First-principles data

With r²SCAN, we obtain for WHf2B6 (P6/mmm) a W local moment of 0.30 μB.